DFT results

HSE06 gives In1 Sb1 [P6$_{3}$/mmc] (lattice fixed to that of InAs) a computed bandgap energy of 0.00 eV. In the lab, unstrained In1 Sb1 (zincblende, F-43m) shows a band gap of 0.18 eV (298 K).